Computed values

At the r2SCAN+rVV10 level, a (0001)-oriented surface of Rb₂Ba₅F₁₂ [R3̄m, No. 166] shows a surface energy σ of 0.16 J/m^2.
At the DFT (r2SCAN) level, PtSnTe [P2₁3, No. 198] shows a G of 61 GPa and a modulus of elasticity of 154 GPa.
According to r2SCAN+U+rVV10, Mg3NiO4 [Pm-3m] has a mean atomic volume of 9.2 Å³ per atom.
According to r2SCAN+rVV10, Mg2VS3 [P-3m1] has a G of 60 GPa and a modulus of elasticity of 146 GPa.
According to DFT (r2SCAN), K₅Tl(CN₂)₃ [P1, No. 1] has a heat of formation of -0.47 eV per atom.
According to r2SCAN+rVV10, Ba₂Mg₂As₂S [R3̄m, No. 166] has a mean atomic volume of 28.4 Å³ per atom.
According to DFT (r2SCAN), a (001)-oriented surface of MgRh₂IrSnGe [Pnma, No. 62] has a work function Φ of 4.25 eV.
At the DFT (r2SCAN) level, NaPd₃Si₂ [Imma, No. 74] shows a net magnetic moment μ of 0.00 μB per atom.
According to DFT (r2SCAN), Fe₃CoAs₈ [P2/m, No. 10] has a mean atomic volume of 15.2 Å³ per atom.
At the r2SCAN+rVV10 level, Au₃Sn [P6₃/mmc, No. 194] shows a net magnetic moment μ of 0.00 μB per atom.
At the hybrid DFT (HSE06) level, LaTa₃O₉ [Pnma, No. 62] shows a computed electronic band gap of 4.33 eV. As measured, LaTa3O9 (perovskite) has a band gap of 3.87 eV.
According to the study of a defect (r2SCAN+rVV10, against HSE06's band edges), a Ge atom occupying an As lattice site (GeAs) in Al₅As₃S₃ [Pc, No. 7] has a formation energy of the defect with the Fermi level at mid-gap, under growth conditions that favour it of 0.88 eV.
According to r2SCAN+rVV10, SnAsBr [I4₁/a, No. 88] has a net magnetic moment μ of 0.00 μB per atom.
According to DFT (r2SCAN), Li₃Y₄AgSe₂S₆ [R3̄m, No. 166] has a bulk modulus of 53 GPa.
At the DFT (r2SCAN) level, a (100)-oriented surface of Hf₃Co₄Be₇Si [Fm3̄m, No. 225] shows a surface energy σ of 2.26 J/m^2.
According to DFT (r2SCAN), a (211)-oriented surface of TaWMoAl [Pmmm, No. 47] has a surface energy σ of 2.76 J/m^2.